Calculated properties

| compound | space group | case | method | remark | result |
|---|---|---|---|---|---|
| Al₆P₃As₂Sb | Cm | Hg substitutional on Al (Hg_Al) (site 4 of 6), 1-in-36 replacement | DFT-PBEsol | doubtful | cell spin magnetic moment 0.234 μB; maximum local spin moment 0.024 μB |
| K₂SrZn₂S₄ | C2/m | Sb substitutional on S (Sb_S) (3-fold site), 1-in-24 replacement | DFT (r2SCAN) | - | cell spin magnetic moment 1 μB; maximum local spin moment 0.331 μB |
| AgNCO | R-3 | neutral C vacancy, 24-atom cell | vdW-DF-cx | - | cell spin magnetic moment 2 μB; maximum local spin moment 0.928 μB |
| Bi₃NbO₇ | C222₁ | neutral missing Nb atom (V_Nb), 44-atom supercell | DFT-PBEsol | - | cell spin magnetic moment 0.998 μB; maximum local spin moment 0.117 μB |
| BaAl₂Ti₂O₈ | P-3 | Ge substitutional on Al (Ge_Al), 1-in-4 replacement | HLE16 | - | cell spin magnetic moment 1.001 μB; maximum local spin moment 0.938 μB |
| Y2MnSe4 | Fd-3m | neutral Cu interstitial, 28-atom cell | r2SCAN+rVV10 | doubtful: the moment doesn't fit the electron count, so bands are partly filled on this k-mesh | cell spin magnetic moment 19.78 μB; maximum local spin moment 4.453 μB |
| HfNb₂Cr₂N₅ | R3m | Co substitutional on Cr (Co_Cr) (site 1 of 2), 1-in-8 replacement | DFT-PBEsol | doubtful | cell spin magnetic moment 14.72 μB |
| Mg₆VZnO₈ | P4/mmm | Cl substitutional on O (Cl_O) (next to 2 Mg, 2 V and 2 Zn), dopant: Cl, 6.25% | TASK | doubtful: the moment doesn't fit the electron count, so bands are partly filled on this k-mesh | cell spin magnetic moment 6.495 μB; maximum local spin moment 2.877 μB |